Simulation summary

Formula; Symmetry; Case; Theory; Remark; Result
wolframite-type InVO₄; -; manganese-on-indium substitution, 1 in 4; r2SCAN; -; "total spin moment m_s of the cell 4 μB; maximum local spin moment 3.414 μB"
CuInHfSe4; Imma; Mn substituting for Cu, 1 in 4; PBEsol+SOC; doubtful: the moment doesn't fit the electron count, so bands are partly filled on this k-mesh; "total spin moment m_s of the cell 5.179 μB; maximum local spin moment 4.154 μB; largest magnitude of the atomic orbital moment μ_L 0.016 μB"
YSc2AlO6; R3; Sn substituting for Al, 1 in 4; AM05; -; "total spin moment m_s of the cell 1 μB; maximum local spin moment 0.159 μB"
MgAl₂Se₄ (magnesium aluminum selenide); -; cadmium-on-aluminum substitution in a sheet, 1 in 8; PBEsol; doubtful: the moment doesn't fit the electron count, so bands are partly filled on this k-mesh; "total spin moment m_s of the cell 0.638 μB; maximum local spin moment 0.127 μB"
triclinic CaTl₂Br₄ (calcium thallium bromide); P-1; neutral bromine monovacancy (2-fold site), 35-atom cell; r2SCAN; -; "total spin moment m_s of the cell 1.001 μB; maximum local spin moment 0.098 μB"
monoclinic Co1 H6 K2 O8 P2; C2/m; neutral hydrogen monovacancy (next to 1 P), 38-atom cell; PBEsol; -; "total spin moment m_s of the cell 5 μB; maximum local spin moment 2.466 μB"
orthorhombic In4 P3 Sb1; Pmm2; iron-on-indium substitution (next to 2 P and 2 Sb), 1 in 16; LDA; doubtful: the moment doesn't fit the electron count, so bands are partly filled on this k-mesh; "total spin moment m_s of the cell 3.478 μB; maximum local spin moment 2.958 μB"
rhombohedral Ag3 N1 O3 Se1; R3c; antimony-on-selenium substitution, 1 in 4; LDA; doubtful; "total spin moment m_s of the cell 0.000 μB; maximum local spin moment 0.000 μB"
chalcopyrite MgSiP₂; -; hafnium-on-magnesium substitution, 1 in 10; r2SCAN+rVV10; -; "total spin moment m_s of the cell 1.926 μB; maximum local spin moment 0.736 μB"
orthorhombic Na3 Nb1 S2 Se2; Fmm2; phosphorus-on-selenium substitution, 1 in 8; r2SCAN; -; "total spin moment m_s of the cell 1 μB; maximum local spin moment 0.267 μB"
monoclinic ZrS₃ (zirconium sulfide); P2₁/m; silver-on-zirconium substitution, 25% Ag; rVV10; doubtful; "total spin moment m_s of the cell 0.499 μB; maximum local spin moment 0.094 μB"
monoclinic Br2 Cl1 Cs4 H1; P2/m; sulfur-on-bromine substitution (site 2 of 2), 1 in 8; PBEsol; -; "total spin moment m_s of the cell 1 μB; maximum local spin moment 0.464 μB"
trigonal Al2 In2 N1 P3; P3m1; neutral nitrogen monovacancy, 32-atom cell; LDA; doubtful; "total spin moment m_s of the cell 0.117 μB; maximum local spin moment 0.008 μB"
half-Heusler TiPtGe; -; nickel-on-titanium substitution, 1 in 8; rev-vdW-DF2; doubtful: the moment doesn't fit the electron count, so bands are partly filled on this k-mesh; "total spin moment m_s of the cell 1.552 μB; maximum local spin moment 0.782 μB"
double perovskite Cs₂NaFeCl₆; -; neutral chlorine monovacancy, 30-atom cell; PBEsol; -; "total spin moment m_s of the cell 14 μB; maximum local spin moment 3.818 μB"
K4BaU3O12; Im-3m; N substituting for O (next to 2 U), 1 in 24; r2SCAN; -; "total spin moment m_s of the cell 1 μB; maximum local spin moment 0.695 μB"
hexagonal Rb₂GeF₆; P6₃mc; neutral germanium monovacancy, 36-atom cell; PBEsol; doubtful: the cell, or its vacuum, may be too small for this result; "total spin moment m_s of the cell 4 μB; maximum local spin moment 0.802 μB"
tetragonal Mg₅Cd₃S₈ (magnesium cadmium sulfide); P-4; gold-on-cadmium substitution (site 1 of 2), 1 in 6; PBEsol; doubtful: the cell isn't fully relaxed; "total spin moment m_s of the cell 0.341 μB; maximum local spin moment 0.094 μB"
CoCl₃ (cobalt chloride); -; neutral cobalt monovacancy in a sheet, 32-atom cell; PBEsol; -; "total spin moment m_s of the cell 3 μB; maximum local spin moment 0.477 μB"
Cl2 P1 Rh1; -; tellurium-on-phosphorus substitution in a sheet, 1 in 9; PBEsol; doubtful: the cell isn't fully relaxed; "total spin moment m_s of the cell 0.983 μB; maximum local spin moment 0.211 μB"
trigonal RbHgTlCl₆ (rubidium mercury thallium chloride); P312; neutral lithium interstitial defect, 27-atom cell; r2SCAN; doubtful: the moment doesn't fit the electron count, so bands are partly filled on this k-mesh; "total spin moment m_s of the cell 0.750 μB; maximum local spin moment 0.082 μB"
Cs2IrOCl5; Cmcm; F substituting for O, 1 in 4; r2SCAN+rVV10; -; "total spin moment m_s of the cell 7 μB; maximum local spin moment 0.847 μB"
monoclinic Li₅NbO₅ (lithium niobium oxide); C2/c; neutral lithium monovacancy (site 1 of 3), 44-atom cell; r2SCAN+D3(BJ)-ATM; -; "total spin moment m_s of the cell 0.992 μB; maximum local spin moment 0.235 μB"
Ruddlesden-Popper Ba₂SnO₄; I4/mmm; germanium-on-oxygen substitution (next to 1 Sn), 1 in 20; r2SCAN+rVV10; -; "total spin moment m_s of the cell 2 μB; maximum local spin moment 0.716 μB"
cubic Cs₂NaInH₆ (cesium sodium indium hydride); Fm-3m; neutral cesium monovacancy, 40-atom cell; rMS-RPBEl; doubtful; "total spin moment m_s of the cell 0.241 μB; maximum local spin moment 0.005 μB"
hexagonal Ge3 Mg2 O8; P6₃mc; neutral magnesium monovacancy (6-fold site), 26-atom cell; r2SCAN; -; "total spin moment m_s of the cell 2 μB; maximum local spin moment 0.373 μB"
ferroelectric RbH₂PO₄; Fdd2; fluorine-on-oxygen substitution (next to 1 H and 1 P), 1 in 16; mTASK; doubtful; total spin moment m_s of the cell 1 μB
La₂Zr₂O₇ pyrochlore; -; phosphorus-on-oxygen substitution (next to 4 La), 1 in 28; PBEsol; -; "total spin moment m_s of the cell 0.999 μB; maximum local spin moment 0.297 μB"
rhombohedral EuMo₆Se₈ (europium molybdenum selenide); R-3; neutral antisite selenium on the molybdenum sublattice, 30-atom cell; HSE03; -; "total spin moment m_s of the cell 14.12 μB; maximum local spin moment 6.887 μB"
2H delafossite CuAlO₂; -; ruthenium-on-aluminum substitution, 25% Ru; r2SCAN+rVV10; -; "total spin moment m_s of the cell 1 μB; maximum local spin moment 0.815 μB"
tetragonal Ba₈AgAs₅ (barium silver arsenide); I-4; germanium-on-arsenic substitution (site 1 of 2), 10% Ge; MS1; -; total spin moment m_s of the cell 1 μB
monoclinic Hg₂Zn₃Se₅ (mercury zinc selenide); Cm; iron-on-zinc substitution (site 1 of 3), 1 in 9; r2SCAN+rVV10; -; "total spin moment m_s of the cell 4.086 μB; maximum local spin moment 3.444 μB"